Calculated properties

r2SCAN+rVV10 run on La4Bi2AsS (Imma) finished: imaginary part of the dielectric constant due to interband transitions at 0.5 eV = 4.9, imaginary part of the dielectric constant due to interband transitions at 0.75 eV = 2.0, imaginary part of the dielectric constant due to interband transitions at 1 eV = 2.3, imaginary part of the dielectric constant due to interband transitions at 1.25 eV = 5.9, imaginary part of the dielectric constant due to interband transitions at 1.5 eV = 8.1, imaginary part of the dielectric constant due to interband transitions at 2 eV = 7.0
r2SCAN run on PtRhNb (Cmcm) finished: ratio of absorption cross-section to particle volume for a small sphere suspended in water at wavelengths of 400 to 700 nm = 8.8 μm²/μm³, ratio of absorption cross-section to particle volume for a small sphere suspended in water at wavelengths of 700 to 1350 nm = 3.6 μm²/μm³
r2SCAN run on CoC4N6 (Pnnm) finished: c-axis hole mass m_h,c = 2.9 m0, effective mass of holes in the a direction = 11 m0, m_h* along b = 12 m0
r2SCAN run on AlZnLaCa (F-43m) finished: perceptual lightness L* = 84, a* = -4, CIELAB yellow-blue coordinate b* = -4, C* value in CIELAB color space = 5
r2SCAN run on TcPm6O12 (R-3) finished: net magnetisation without the 4f contribution = 1 μB per formula unit, magnetization excluding 4f moments = 0.042 T
r2SCAN run on Mg2Ag5Al5 (Pmmm) finished: average QTAIM charge of Mg = 1.60 e, average QTAIM charge of Ag = -1.25 e, average QTAIM charge of Al = 0.61 e
r2SCAN with spin–orbit coupling run on Ca2MgO2Br2 (I4/mmm) finished: SOC-induced valence-band spin splitting = 0.00 meV, valence-band spin-splitting constant = 0.00 eV Å, spin-splitting energy ΔE (CB) = 0.00 meV, CB spin-splitting coefficient α = 0.00 eV Å
r2SCAN+rVV10 run on Cs4CaCl6 (R-3c) finished: abs(C_Q) for Cl = 4.09 MHz, highest zero-field quadrupole resonance frequency of the Cl nuclei = 2.12 MHz
r2SCAN+U run on Fe4(OH)12·H2O (P1) finished: closest O–H contact distance = 0.96 Å, closest Fe–O contact distance = 2.00 Å
r2SCAN run on Co4Yb5Si14 (P21/c) finished: unsigned on-site spin magnetic moment (Yb, w/ SOC) = 0.18 Bohr magnetons, total spin magnetization with SOC = 0.17 μB per formula unit
HSE06 run on Ag2P7 (C2/m) finished: computed E_g = 1.59 eV
r2SCAN run on Co2LaB6 (Immm) finished: density of states at the Fermi level = 0.30 per eV per atom
r2SCAN run on InEu2 (Pnma) finished: In 5p PDOS per atom integrated over occupied states = 2.2, centroid of the occupied In 5p PDOS (E_F = 0) = -1.09 eV
r2SCAN+U+rVV10 run on UMnI6 (P-31m) finished: E_f = -0.97 eV per atom
r2SCAN run on Zn3Rh2La2 (C2/m) finished: imaginary part of the dielectric constant due to interband transitions at 0.5 eV = 42, imaginary part of the dielectric constant due to interband transitions at 0.75 eV = 35, imaginary part of the dielectric constant due to interband transitions at 1 eV = 36, imaginary part of the dielectric constant due to interband transitions at 1.25 eV = 29, imaginary part of the dielectric constant due to interband transitions at 1.5 eV = 21, imaginary part of the dielectric constant due to interband transitions at 2 eV = 17
HSE06 run on BN2H7 (Pbcn) finished: computed E_g = 7.30 eV